Computed values

formula	space group	case	theory	remark	result
reaction MoO2F2(g) + CH3OH(g) → Mo(s) + CO2(g) + H2O(g) + 2 HF(g)	-	-	ωB97M(2) with measured sublimation enthalpies	the same calculation in ωB97M-V missed its lab check	ΔHr at 298 K 0.22 eV
amorphous indium gallium zinc oxide with an atomic ratio of In:Ga:Zn = 3:1:1	-	O atom (bonded to 1 In, 1 Ga and 2 Zn; 3.15 Å from the defect) at interstitial H (charge -1; as H on metal; nearest metals In at 1.9 Å, In at 2.1 Å, In at 2.9 Å, In at 3.2 Å and In at 3.7 Å)	LAK on r2SCAN geometries	such values missed their lab check; a learned potential made the glass; usually not the lowest form at this charge; includes a lasting rearrangement of the glass; the sign means little, as η is near 1	¹⁷O quadrupole coupling constant (C_Q) -2.36 MHz
α-cristobalite SiO2(101) slab terminated by 4.9 single Si–OH groups per nm² of surface	-	etch step (*O)3ZrF + HCl(g) → (*O)2ZrClF···*OH (HCl adding across the Zr-O back bond; Zr in place of the reacting Si atom), A_cell = 1.63 nm²	r2SCAN+rVV10	charges from the smooth valence density	q_Bader(TS) summed over the atoms from the gas -0.03 e; total Bader charge of the gas-derived atoms in the adsorbed product state 0.01 e
molybdenum interstitial in amorphous Ta2O5	-	total charge +5, sample mean over the set of cells	r2SCAN+rVV10 on r2SCAN geometries	not checked against measurements; a learned potential made the glass; a saddle is unconfirmed; a lower path may be missing	migration energy barrier to a distance of 10 Å, referenced to the lowest site 3.89 eV
Ir(111), with a quarter layer of O in fcc hollows (2×2)	-	F atom (bonded to Ir of the surface; accepting an H bond from O) of reacted HF (split into F (on Ir) and H (on O)), coverage 0.98 per nm²	RPBE ΔSCF on r2SCAN+rVV10 geometries	not checked against measurements; other products may be lower	F 1s core-level shift (CLS) from F bound to H in gas-phase HF after conversion to the vacuum scale by adding the adsorbate-free surface's work function -6.31 eV
rutile TiO2	-	point defect Ag_Ti, μ_tot(q = +1) = 0 μB, μ_tot(q = 0) = 1 μB	DFT-HSE06	the same atoms are lower as another defect; depends on the cell's size; such energies were too low in their lab check	classical (Franck-Condon) emission energy for radiative electron capture at charge +1 1.82 eV
ZnO	-	point defect Pt_Zn, charge +2, spin 1, about C3v symmetry, nucleus: Zn with 4 O at 1.94 to 2.02 Å, 3.36 Å from the atom with the most spin, mean of 6 alike	PBEsol on HSE06 geometries	the ground state is unsure; the isotropic part lacks core polarization	⁶⁷Zn Fermi contact parameter a 0.01 MHz; Zn-67 anisotropic HFCC A_dip (A∥ = A_iso + 2A_dip) 0.92 MHz
wurtzite GaN co-doped with Zn (12.5% of cation sites) and Si (12.5% of cation sites)	-	zero pressure, one Ga36Zn6Si6N48 SQS	DFT-PBEsol	not checked against measurements	a-axis length 3.160 Å; c-axis length 5.154 Å
rearranged configuration of the OH-covered amorphous InGaZnO4 surface after exchange of 5.2 OH groups per nm² for F	-	1.16 nm² slab cell	r2SCAN+rVV10	one patch of a glass that a learned potential made	energy of the highest occupied electronic state in the slab's upper half, with the vacuum level at zero -7.98 eV; conduction band minimum of the slab's upper half relative to vacuum -5.62 eV
δ′-Al3Li	Pm-3m	-	LAK	not checked against measurements	product of bulk resistivity and electron mean free path, ρ₀λ, for constant mean free path 8.34 ×10⁻¹⁶ Ω m²
gas-phase dissociative ionization e⁻ + SeH(vinyl) → SeH⁺ + C2H3 + 2 e⁻	-	-	r2SCAN-D4//ωB97X-D3(BJ)	not checked against measurements	thermodynamic threshold energy at 0 K 12.79 eV
a-Ga-Zn-O (cation ratio Ga:Zn = 5:1)	-	Zn atom (bonded to 4 O; 3.48 Å from the defect) at an O vacancy holding one H (charge -1; as H on metal; the missing O was bonded to 3 Ga; nearest metals Ga at 1.5 Å, Ga at 1.7 Å, Ga at 2.1 Å, Ga at 3.2 Å and Ga at 3.4 Å)	DFT-r2SCAN	such values missed their lab check; a learned potential made the glass; metals trap two of the electrons, and in HSE06 such forms are almost never as stable as charge +1	⁶⁷Zn quadrupolar coupling constant C_Q 18.5 MHz; η (EFG) 0.56